First-principles data

TbAlSi2O7 (P21/c)
functional: r2SCAN+rVV10
atomic volume: 10.7 Å3/atom